Computed values

formula, case, theory, remark, isotropic HFCC of ²⁹Si [MHz], anisotropic part b of the silicon-29 hyperfine interaction (where A∥ = a + 2b) [MHz]
3C-silicon carbide, "defect pair of a substitutional P impurity at the Si site and a vacant C site (P_Si–Va_C), 3C polytype, charge +2, spin 1/2, about C3v symmetry, nucleus: Si with 4 C at 1.87 to 1.91 Å, 3.03 Å from the atom with the most spin, mean of 3 alike", hybrid DFT (HSE06), the isotropic part lacks core polarization, -19.0, -3.23